Formula & Space group & System & Theory & Remark & Result \\
\hline
Mo2N & I4_1/amd & Ni dissolved, element-rich limits at μ_i = μ_i(pure element) or where a vacancy formation energy reaches zero, other compounds neglected & r²SCAN & this method missed its lab check; the host's order may not be its lowest; the perfect host can distort, which makes this less sure; may not be converged with the cell's size; this route is in doubt & equilibrium activation energy for diffusion by the Mo vacancy mechanism, relative to its most stable site (Mo-rich limit) 2.83 eV; equilibrium activation energy Q for diffusion via Mo vacancies in the N-rich limit, measured from its lowest-energy site 2.81 eV \\
MoSi2 & I4/mmm & Ag dissolved, element-rich limits at μ_i = μ_i(pure element) or where a vacancy formation energy reaches zero, other compounds neglected & optB86b-vdW on r²SCAN geometries & the same calculation in r2SCAN missed its lab check; may not be converged with the cell's size; this route is in doubt & equilibrium activation energy for diffusion by the Mo vacancy mechanism, relative to its most stable site (Mo-rich limit) 11.34 eV; equilibrium activation energy Q for diffusion via Si vacancies in the Mo-rich limit, measured from its lowest-energy site 2.51 eV; equilibrium activation energy Q for diffusion via Mo vacancies in the Si-rich limit, measured from its lowest-energy site 7.99 eV; equilibrium activation energy for diffusion by the Si vacancy mechanism, relative to its most stable site (Si-rich limit) 3.30 eV \\